* ordered PbSe₀.₅Te₀.₅ [No. 166], at p = 1 GPa: PET-MAD-S 1.6 (machine-learned potential) volume 31.7 Å³/atom
* Lu₃In₂P₅ [No. 12]: SevenNet-l3i5 (machine-learned potential) shear modulus (Hill average) 30.59 GPa, Young's modulus (Hill average) 82.33 GPa, Poisson's ratio (Hill average) 0.346, longitudinal speed of sound in a polycrystal 4.270 km/s, transverse speed of sound in a polycrystal 2.073 km/s, elastic Debye temperature 250.5 K
* half-Heusler VFeSb: r²SCAN (remark: doubtful: a missing or small moment may come from starting with too little spin, or none) hole mass (harmonic mean over directions) 1.042 m_e, shear modulus (Hill average) 69.01 GPa, Young's modulus (Hill average) 183.1 GPa, elastic constant C11 314.4 GPa, elastic constant C12 106.4 GPa
* Tl₂SiF₆ [No. 225], biaxial ε∥ = -1%, (111) plane: HSE06@PBE calculated band gap 6.02 eV